DFT results

At the PET-OMAD-S (machine-learned potential) level, rhombohedral Pb3CdSTe3 (R3m, No. 160) shows an arithmetic mean of the Voigt and Reuss shear moduli of 18.98 GPa, a polycrystalline Young's modulus (Hill) of 50.04 GPa, an elastic stiffness coefficient c11 of 67.94 GPa, an elastic stiffness coefficient c12 of 33.08 GPa, an elastic stiffness coefficient c13 of 36.51 GPa and an elastic stiffness coefficient c33 of 64.95 GPa.
At the PET-OMAD-S (machine-learned potential) level, monoclinic V2Al3 (C2/m, No. 12) shows an arithmetic mean of the Voigt and Reuss shear moduli of 78.77 GPa, a polycrystalline Young's modulus (Hill) of 196.1 GPa, a Poisson's ratio (Voigt–Reuss–Hill average) of 0.245, a longitudinal wave velocity of the polycrystalline aggregate of 7.393 km/s, a speed of sound (shear waves, polycrystal) of 4.298 km/s and a θ_D from elastic constants of 585.8 K.
According to PET-OMat-S (machine-learned potential), BaSrMg4 (Imm2) has an arithmetic mean of the Voigt and Reuss shear moduli of 7.46 GPa, a polycrystalline Young's modulus (Hill) of 19.73 GPa, a Poisson's ratio (Voigt–Reuss–Hill average) of 0.323, a longitudinal wave velocity of the polycrystalline aggregate of 3.335 km/s, a speed of sound (shear waves, polycrystal) of 1.706 km/s and a θ_D from elastic constants of 174.3 K.
According to PET-OMAD-S (machine-learned potential), orthorhombic ZnSc2In (Cmcm, No. 63) has an arithmetic mean of the Voigt and Reuss shear moduli of 33.12 GPa, a polycrystalline Young's modulus (Hill) of 86.43 GPa, a Poisson's ratio (Voigt–Reuss–Hill average) of 0.305, a longitudinal wave velocity of the polycrystalline aggregate of 4.570 km/s, a speed of sound (shear waves, polycrystal) of 2.422 km/s and a θ_D from elastic constants of 297.6 K.
At the PET-OMat-S (machine-learned potential) level, monoclinic MgSn5Te6 (C2/m, No. 12) shows an arithmetic mean of the Voigt and Reuss shear moduli of 20.41 GPa, a polycrystalline Young's modulus (Hill) of 52.07 GPa, a Poisson's ratio (Voigt–Reuss–Hill average) of 0.276, a longitudinal wave velocity of the polycrystalline aggregate of 3.318 km/s, a speed of sound (shear waves, polycrystal) of 1.846 km/s and a θ_D from elastic constants of 192.9 K.
At the PET-OMat-S (machine-learned potential) level, Hf2FeRh (P4/mmm) shows an arithmetic mean of the Voigt and Reuss shear moduli of 47.60 GPa, a polycrystalline Young's modulus (Hill) of 130.4 GPa, an elastic stiffness coefficient c11 of 209.1 GPa, an elastic stiffness coefficient c12 of 132.9 GPa, an elastic stiffness coefficient c13 of 149.4 GPa and an elastic stiffness coefficient c33 of 223.9 GPa.
According to PET-OMat-S (machine-learned potential), AgInGeTe3S (P1) has an arithmetic mean of the Voigt and Reuss shear moduli of 11.06 GPa, a polycrystalline Young's modulus (Hill) of 28.37 GPa, an ω_max(Γ) of the simulation cell of 322.6 cm⁻¹, a mixing enthalpy with respect to I-4 AgInGeS4 and I-4 AgInGeTe4 of 11.18 meV per atom, a Poisson's ratio (Voigt–Reuss–Hill average) of 0.282 and a longitudinal wave velocity of the polycrystalline aggregate of 2.672 km/s.
According to PBEsol, cubic RhPS (P2_13, No. 198) has an arithmetic mean of the Voigt and Reuss shear moduli of 114.3 GPa, a polycrystalline Young's modulus (Hill) of 284.5 GPa, an elastic stiffness coefficient c11 of 398.4 GPa, an elastic stiffness coefficient c12 of 78.88 GPa and an elastic stiffness coefficient c44 of 91.16 GPa.
At the PET-OMat-S (machine-learned potential) level, monoclinic Cu2CoIrS4 (Pm, No. 6) shows an arithmetic mean of the Voigt and Reuss shear moduli of 31.98 GPa, a polycrystalline Young's modulus (Hill) of 86.85 GPa, an ω_max(Γ) of the simulation cell of 422.9 cm⁻¹, a mixing enthalpy with respect to P21/m CuIrS2 and P21/m CuCoS2 of 11.35 meV per atom, a Poisson's ratio (Voigt–Reuss–Hill average) of 0.358 and a longitudinal wave velocity of the polycrystalline aggregate of 4.895 km/s.
According to PET-OMAD-S (machine-learned potential), tetragonal Ag2AlBSe4 (I-4, No. 82) has an arithmetic mean of the Voigt and Reuss shear moduli of 17.16 GPa, a polycrystalline Young's modulus (Hill) of 47.55 GPa, an elastic stiffness coefficient c11 of 92.10 GPa, an elastic stiffness coefficient c12 of 61.85 GPa, an elastic stiffness coefficient c13 of 58.04 GPa and an elastic stiffness coefficient c33 of 82.64 GPa.
At the r²SCAN level, orthorhombic CdPbPAs (I2_12_12_1, No. 24) shows an arithmetic mean of the Voigt and Reuss shear moduli of 23.37 GPa, a polycrystalline Young's modulus (Hill) of 61.02 GPa, a Poisson's ratio (Voigt–Reuss–Hill average) of 0.305, a longitudinal wave velocity of the polycrystalline aggregate of 3.669 km/s, a speed of sound (shear waves, polycrystal) of 1.942 km/s and a θ_D from elastic constants of 211.6 K.
According to PBEsol, cubic K2TiTeO6 (Fm-3m, No. 225) has an arithmetic mean of the Voigt and Reuss shear moduli of 117.3 GPa, a polycrystalline Young's modulus (Hill) of 284.9 GPa, an elastic stiffness coefficient c11 of 337.9 GPa, an elastic stiffness coefficient c12 of 79.88 GPa, an elastic stiffness coefficient c44 of 110.2 GPa and a Poisson's ratio (Voigt–Reuss–Hill average) of 0.214.